Crystal & Case & Theory & Remark & Result \\
\hline
atomic N adlayer on Al/Ru-terminated RuAl(110) & 1.01 nm² of surface per periodic cell & optB88-vdW//rev-vdW-DF2 & not checked against measurements; the surface itself rearranges & average formation energy per adsorbed species at 11.8 per square nanometre, relative to N2 in the gas phase -0.24 eV \\
adlayer of CoCp on Co/Si-terminated CoSi2(110) & 1.62 nm² of surface per periodic cell & RPBE//rev-vdW-DF2 & not checked against measurements & E_f per adsorbate at 4.3 nm⁻² (average, referenced to Co(s), CH4(g) and H2(g)) 6.94 eV \\
an adlayer of acac on Al-terminated Ni2Al3(10-11) & 1.21 nm² cell, acac: acetylacetonate & rev-vdW-DF2 & not checked against measurements & average formation energy per adsorbate at a coverage of 0.8 nm⁻², relative to gas-phase CH4, H2O and H2 2.10 eV; average formation energy per adsorbate at a coverage of 1.7 nm⁻², relative to gas-phase CH4, H2O and H2 2.09 eV; average formation energy per adsorbate at a coverage of 2.5 nm⁻², relative to gas-phase CH4, H2O and H2 2.19 eV; average formation energy per adsorbate at a coverage of 3.3 nm⁻², relative to gas-phase CH4, H2O and H2 2.59 eV \\
OH/Rh(100) & 1.16 nm² of surface per periodic cell & rev-vdW-DF2 & - & mean reaction energy per adsorbate for forming the adlayer from H2O(g) and H2(g), at 0.9 nm⁻² -0.31 eV; mean reaction energy per adsorbate for forming the adlayer from H2O(g) and H2(g), at 3.4 nm⁻² -0.55 eV; mean reaction energy per adsorbate for forming the adlayer from H2O(g) and H2(g), at 6.9 nm⁻² -0.54 eV; mean reaction energy per adsorbate for forming the adlayer from H2O(g) and H2(g), at 10.3 nm⁻² -0.32 eV; mean reaction energy per adsorbate for forming the adlayer from H2O(g) and H2(g), at 12.0 nm⁻² -0.24 eV; mean reaction energy per adsorbate for forming the adlayer from H2O(g) and H2(g), at 13.8 nm⁻² -0.17 eV \\